Computed values

We ran sX-LDA on the (001) surface of Ba5Sb4 (Cmce) (18.0 Å film) and found that its ionization potential (IP) is 2.77 eV.
When Ge substituting for Si (next to 2 Pd, 4 Pt and 2 Si) in PtPdSi2 (Pmc21) (12.5% Ge) is calculated with DFT-r2SCAN, the density of states N(E) averaged over approximately EF ± 0.4 eV is 0.251 states/eV per atom.
We ran DFT-r2SCAN on SrPd₄Si₄ (I4/m, tetragonal) and found that its density of states N(E) averaged over approximately EF ± 0.2 eV is 0.198 states/eV per atom.
When a two-dimensional crystal of Al₂B₄N₅P (R3, rhombohedral) (2 monolayers) is calculated with HSE06+D3 (remark: doubtful), the ionization potential (IP) is 6.07 eV.
When a neutral Sr-on-Cs antisite (14-fold site) in Cs2Sr2AsSb (P4mm) (24-atom cell) is calculated with AM05 (remark: doubtful), the M_tot per cell is 0.001 μB and the max. atomic spin moment ms is 0.000 μB.
We ran DFT-r2SCAN on a neutral Al-on-Mn antisite (next to 8 Al and 6 Mn) in Mn3FeAl4 (P4/mmm) (32-atom cell) (remark: doubtful) and found that its density of states N(E) averaged over approximately EF ± 0.4 eV is 0.623 states/eV per atom, its DOS spin polarization near EF is -33.34 %, its M_tot per cell is 28.41 μB and its max. atomic spin moment ms is 2.904 μB.
When Sn substituting for Bi (SnBi) in a sheet of CuZnBi (1/8 substitution) is calculated with r2SCAN+SOC (remark: doubtful), the density of states N(E) averaged over approximately EF ± 0.4 eV is 0.295 states/eV per atom.
When a neutral vacancy on the Br sublattice (VBr) in Cs₂SnBr₄I₂ (I4/mmm, tetragonal) (36 atoms per supercell, pure elements as reference) is calculated with r2SCAN+D3(BJ)+SOC (remark: doubtful: it includes the strain energy of another functional's geometry), the formation energy is 1.90 eV.
We ran DFT-r2SCAN on S substituting for N (SN) (site 2 of 2) in ScTi₅N₆ (C2/m, monoclinic) (1/24 substitution) and found that its energy of substitution is 2.75 eV.
We ran rVV10 on P substituting for Te (PTe) (next to 4 Te and 2 Zr) in ZrTe₅ (Cmcm, orthorhombic) (1/30 substitution) and found that its theoretical ε(lowest unoccupied) − ε(highest occupied) is 0.000 eV.
We ran HSE06+D3(BJ) on a two-dimensional crystal of CuSO₄ (P2₁/m, monoclinic) (3 monolayers) (remark: not the ground state) and found that its net magnetization is 0.17 μB/atom.
We ran PET-OMAD-S (machine-learned potential) on Te substituting for Se (TeSe) in Zn₅SSe₄ (I4̄, tetragonal) (1/16 substitution) and found that its energy of substitution is 0.71 eV.
We ran r2SCAN+rVV10 on a (010) slab of MgCN₂ (Pnma, orthorhombic) (slab thickness = 6.5 Å) and found that its CBM depth below vacuum is 1.63 eV.
When a (100) slab of SrPd₂Au₄ (I4/mmm, tetragonal) (slab thickness = 10.4 Å) is calculated with HISS, the workfunction is 4.55 eV.
We ran DFT-HSE06 on vanadium substituting for Mo (site 1 of 2) in Zn₃Mo₂O₉ (P2₁/m, monoclinic) (1/4 substitution) (remark: doubtful) and found that its M_tot per cell is 0.252 μB and its max. atomic spin moment ms is 0.067 μB.
We ran DFT (LDA) on Sb substituting for Se (SbSe) (next to 1 Cu and 2 In) in CuIn₄AlSe₈ (P4̄2m, tetragonal) (1/16 substitution) and found that its theoretical ε(lowest unoccupied) − ε(highest occupied) is 0.000 eV.